Calculated properties

r2SCAN meta-GGA gives MgNi2H5 in Cmmm a magnetic moment of 0.00 μB per atom.
r2SCAN meta-GGA gives tetragonal CsIr2Ge2 in I4/mmm, No. 139 a magnetic moment of 0.00 μB per atom.
DFT (PBE) predicts that cubic tantalum in Fd-3m, No. 227 has a magnetic moment of 0.00 μB per atom.
r²SCAN+U gives triclinic Al6CrGeO11(OH)3 in P1, No. 1 a magnetic moment of 0.00 μB per atom.
r²SCAN+rVV10 gives tetragonal Pb5Te4Se in I4/mmm, No. 139 a magnetic moment of 0.00 μB per atom.
PBE0 predicts that CaBeH4 in I41/a has a magnetic moment of 0.00 μB per atom.
r2SCAN meta-GGA predicts that EuSiO3 in Cmc21 (remark: the magnetic order is undecided) has a magnetic moment of 1.40 μB per atom.
r²SCAN+rVV10 gives monoclinic sodium trifluoroberyllate in P2_1/c, No. 14 a magnetic moment of 0.00 μB per atom.
r²SCAN+rVV10 gives cubic LiDy3C in Pm-3m, No. 221 (remark: 4f moments left out) a magnetic moment of 0.00 μB per atom.
r²SCAN+rVV10 gives tetragonal Na2MgGeTe4 in I-42m, No. 121 a magnetic moment of 0.00 μB per atom.
DFT (PBE) predicts that orthorhombic lead(II) fluoride in Fddd, No. 70 has a magnetic moment of 0.00 μB per atom.
r²SCAN+U+rVV10 predicts that rhombohedral ZnFeCl4 in R-3m, No. 166 (remark: the magnetic order is undecided) has a magnetic moment of 0.67 μB per atom.
r2SCAN meta-GGA predicts that rhombohedral Ni3PbSbS2 in R-3m, No. 166 has a magnetic moment of 0.00 μB per atom.
HSE06 hybrid DFT gives tetragonal CsHg2F6 in P4/mmm, No. 123 a magnetic moment of 0.00 μB per atom.
DFT (PBE) predicts that orthorhombic Rb2Li3AlS4 in C222, No. 21 has a magnetic moment of 0.00 μB per atom.
r2SCAN meta-GGA gives orthorhombic Os2Ir4Be4Si5 in Fmmm, No. 69 a magnetic moment of 0.00 μB per atom.
r2SCAN meta-GGA gives cubic silicon nitride in P-43m, No. 215 a magnetic moment of 0.00 μB per atom.
r2SCAN meta-GGA gives trigonal CaBiO3 in P3, No. 143 a magnetic moment of 0.00 μB per atom.
DFT (PBE) predicts that namansilite (NaMnSi2O6) has a magnetic moment of 0.00 μB per atom.
r2SCAN meta-GGA gives rhombohedral Sr2Au9Cd8 in R-3m, No. 166 a magnetic moment of 0.00 μB per atom.
r²SCAN+rVV10 predicts that MgZnS2 in I-42d has a magnetic moment of 0.00 μB per atom.
r2SCAN meta-GGA predicts that trigonal Cs2SnIrO6 in P-3m1, No. 164 (remark: the magnetic order is undecided) has a magnetic moment of 0.22 μB per atom.
r2SCAN meta-GGA gives trigonal LiCdP7 in P321, No. 150 a magnetic moment of 0.00 μB per atom.
r2SCAN meta-GGA gives triclinic LiCu3O4 in P-1, No. 2 a magnetic moment of 0.00 μB per atom.